Ti5Ge3 [P6_3/mcm, hexagonal] / r2SCAN meta-GGA / bulk modulus 139 GPa
NaInW2O8 [P2/c, monoclinic] / r2SCAN meta-GGA / shear modulus 46 GPa / Young's modulus 118 GPa
Sn5Se6 [C2/m] / r²SCAN+rVV10 / volume 28 Å³/atom
Ca5Al9(0001) [R-3m, rhombohedral] / r2SCAN meta-GGA / surface energy 0.7 J/m2
MnRuGa2 [P4/mmm, tetragonal] / r2SCAN meta-GGA / largest atomic moment 3.31 μB / magnetisation 0.00 T / size of the spin polarisation at Fermi level 0.00 % / lead of parallel spins over the best other order -13 meV per magnetic atom
Ho2PdO4 [Cmce, orthorhombic] / r²SCAN+rVV10 / formation energy -3.0 eV/atom
Ba2OBr2 [Ibam] / r2SCAN meta-GGA / density 4.71 g/cm³ / energy above competing phases -37 meV/atom / cohesive energy 4.64 eV/atom
Hf2P [I4/mcm, tetragonal] / r2SCAN meta-GGA / shear modulus 106 GPa / Young's modulus 259 GPa
MgAl4O7 [C2/c, monoclinic] / HSE06 hybrid DFT / calculated least direct gap 6.17 eV
inverse spinel Zn2SnO4 [Imma, orthorhombic] / r2SCAN meta-GGA / net magnetic moment 0.0 μB/atom
YCdIn [P-3m1, trigonal] / r2SCAN meta-GGA / formation energy -0.5 eV/atom
perovskite HoVO3 / r²SCAN+U / formation energy -3.3 eV/atom
RhCu8 [I4/mmm] / DFT (PBEsol) / shear modulus 59 GPa / Young's modulus 159 GPa
FeSb2 [Pnnm, orthorhombic] / r2SCAN meta-GGA / density 7.84 g/cm³ / energy above competing phases 74 meV/atom / cohesive energy 3.18 eV/atom / states at Fermi level 0.29 per eV per atom; vs measured: density = 8.27 g/cm³ (seinajokite, marcasite type)
Mg4VO5 [I4/mmm, tetragonal] / r²SCAN+U / calculated least direct gap 3.07 eV
zinc-blende CdSe / G₀W₀@r²SCAN / calculated excess of the least direct gap over the band gap by G0W0, before the exciton 0.00 eV
TaNb2O6 [P4_2/mnm, tetragonal] / r2SCAN meta-GGA / bulk modulus 243 GPa
Mg8ZnN6 [Fmmm, orthorhombic] / HSE06 hybrid DFT / calculated least direct gap 1.76 eV
Zn4Si2O7(OH)2 [Cm, monoclinic] / r2SCAN meta-GGA / formation energy -2.0 eV/atom
Ti3AlO(010) [Cmcm, orthorhombic] / r2SCAN meta-GGA / work function 3.6 eV
changchengite (BiIrS), (210) surface / r2SCAN meta-GGA / surface energy 1.0 J/m2
α-Ga2O3 [R-3c], (10-11) surface / r2SCAN meta-GGA / surface energy 1.6 J/m2
NaZnAs [P4/nmm, tetragonal] / r2SCAN meta-GGA / volume 20 Å³/atom
MgBeSe2 [I-42d, tetragonal] / r²SCAN+rVV10 / density 3.76 g/cm³ / energy above competing phases 53 meV/atom / cohesive energy 3.93 eV/atom
Li3SrPd [I4mm] / r2SCAN meta-GGA / formation energy -0.2 eV/atom
rock-salt NiO, double counting: following, bands: r2scan, kelvin: 600 / r²SCAN+DMFT at 600 K, paramagnetic / gap of the paramagnet by DMFT 4.96 eV / paramagnet's largest lasting local moment along one axis by DMFT 1.88 μB; vs measured: NiO (rock salt, Fm-3m): band gap = 3.7 eV
La2RhGe3(20-21) [P6/mmm, hexagonal] / r2SCAN meta-GGA / surface energy 0.9 J/m2
Fe6Si2B [P-62m], (10-11) surface / r2SCAN meta-GGA / work function 4.1 eV
Sr3Ni2O5 [Immm, orthorhombic] / r2SCAN meta-GGA / formation energy -2.2 eV/atom
Mo4Co2C [Fd-3m, cubic] / DFT (PBEsol) / shear modulus 127 GPa / Young's modulus 333 GPa
Heusler Co2MnGa / r2SCAN meta-GGA / bulk modulus 192 GPa
BaSeF [C2/m] / r²SCAN+rVV10 / shear modulus 23 GPa / Young's modulus 60 GPa